Simulation summary

| Compound | Symmetry | Method | V/N [Å³ per atom] |
|---|---|---|---|
| AgLiIn2Te4 | I-4 | DFT (r2SCAN) | 34 |